Within GGA-PBEsol, cubic TaRuNiZn intermetallic (space group F$\bar{4}$3m) (remark: without LO-TO splitting) is found to have a highest phonon wavenumber at q = 0 (without LO–TO splitting) of 212 1/cm.
Within PET-OMAD-S (machine-learned potential), rhombohedral gold silver tin antimonide (AuAg$_2$Sn$_2$Sb) (space group R$\bar{3}$m) (remark: without LO-TO splitting) is found to have a highest phonon wavenumber at q = 0 (without LO–TO splitting) of 161 1/cm.
Within r²SCAN, A15 V$_3$Ir (under biaxial strain of +3.6% in the (111) plane, other dimensions fixed) (remark: without LO-TO splitting) is found to have a highest phonon wavenumber at q = 0 (without LO–TO splitting) of 304 1/cm.
tetragonal lanthanum lead oxide (La$_6$Pb$_3$O$_2$) (space group I4/mmm) (using the La$_6$Sn$_3$O$_2$ cell parameters) was studied in MACE-MPA-0 (machine-learned potential) (remark: without LO-TO splitting), where its highest phonon wavenumber at q = 0 (without LO–TO splitting) equals 233 1/cm.
tetragonal Bi$_2$O$_2$Te (space group I4/mmm) (uniaxial strain ε = +2% along [001]) was studied in GGA-PBEsol (remark: without LO-TO splitting), where its highest phonon wavenumber at q = 0 (without LO–TO splitting) equals 397 1/cm.
monoclinic Cd$_2$Zn$_2$SeS$_3$ (space group C2) was studied in GGA-PBEsol (remark: without LO-TO splitting), where its highest phonon wavenumber at q = 0 (without LO–TO splitting) equals 311 1/cm.
CdSiGeO5 (space group C2/c) was studied in GGA-PBEsol (remark: without LO-TO splitting), where its highest phonon wavenumber at q = 0 (without LO–TO splitting) equals 893 1/cm.
Sc3GaInN5 (space group Imm2) was studied in r²SCAN (remark: without LO-TO splitting), where its highest phonon wavenumber at q = 0 (without LO–TO splitting) equals 657 1/cm.
Y4Ru3Pd (space group P4/mmm) was studied in HSE06 (remark: without LO-TO splitting), where its highest phonon wavenumber at q = 0 (without LO–TO splitting) equals 225 1/cm.
orthorhombic molybdenum phosphide (MoP$_2$) (space group Cmc2$_1$) (+1% (100) biaxial strain) was studied in r²SCAN (remark: without LO-TO splitting), where its highest phonon wavenumber at q = 0 (without LO–TO splitting) equals 521 1/cm.
trigonal SrCaCu$_2$Ga$_2$ intermetallic (space group P$\bar{3}$m1) was studied in GGA-PBEsol (remark: without LO-TO splitting), where its highest phonon wavenumber at q = 0 (without LO–TO splitting) equals 209 1/cm.
Within r²SCAN, rhombohedral Mg$_2$Zn$_2$S$_3$Te (space group R3m) (remark: without LO-TO splitting) is found to have a highest phonon wavenumber at q = 0 (without LO–TO splitting) of 396 1/cm.
Within rVV10, Sc2In2Se5S (space group Cm) (remark: without LO-TO splitting) is found to have a highest phonon wavenumber at q = 0 (without LO–TO splitting) of 281 1/cm.
stannite-type CZGeS (under uniaxial strain of +0.8% in the [001] direction) was studied in MACE-MPA-0+D3(BJ) (machine-learned potential) (remark: without LO-TO splitting), where its highest phonon wavenumber at q = 0 (without LO–TO splitting) equals 354 1/cm.
Within HSE12s, tetragonal Sr$_3$In$_2$O$_5$Se (space group P4/mmm) (remark: without LO-TO splitting) is found to have a highest phonon wavenumber at q = 0 (without LO–TO splitting) of 728 1/cm.
AgLa3Y2 (space group P4/mmm) was studied in GGA-PBEsol (remark: without LO-TO splitting), where its highest phonon wavenumber at q = 0 (without LO–TO splitting) equals 112 1/cm.
1T-SnSe$_2$ ([11$\bar{2}$0], [0001] shear strain component = +3.38%) was studied in r2SCAN+D3(BJ) (remark: without LO-TO splitting), where its highest phonon wavenumber at q = 0 (without LO–TO splitting) equals 251 1/cm.
trigonal magnesium mercury telluride (MgHg$_3$Te$_4$) (space group P3m1) was studied in r²SCAN (remark: without LO-TO splitting), where its highest phonon wavenumber at q = 0 (without LO–TO splitting) equals 249 1/cm.
cubic Ru$_7$Al intermetallic (space group Fm$\bar{3}$m) was studied in r²SCAN (remark: without LO-TO splitting), where its highest phonon wavenumber at q = 0 (without LO–TO splitting) equals 315 1/cm.
rhombohedral Cd$_7$S$_4$Se$_3$ (space group R3m) was studied in PET-OMat-S (machine-learned potential) (remark: without LO-TO splitting), where its highest phonon wavenumber at q = 0 (without LO–TO splitting) equals 276 1/cm.
Within GFN1-xTB (tight binding), Ge4Si3C (space group P3m1) (remark: without LO-TO splitting) is found to have a highest phonon wavenumber at q = 0 (without LO–TO splitting) of 505 1/cm.
B19 TiPd (under biaxial strain of +2.4% in the (100) plane, other dimensions fixed) was studied in PET-MAD-S 1.6 (machine-learned potential) (remark: without LO-TO splitting), where its highest phonon wavenumber at q = 0 (without LO–TO splitting) equals 226 1/cm.
Within GGA-PBEsol, monoclinic tantalum vanadium silicide (TaVSi$_4$) (space group Cm) (remark: without LO-TO splitting) is found to have a highest phonon wavenumber at q = 0 (without LO–TO splitting) of 412 1/cm.
GaSnSb (space group P-3m1) was studied in HSE06 (remark: without LO-TO splitting), where its highest phonon wavenumber at q = 0 (without LO–TO splitting) equals 246 1/cm.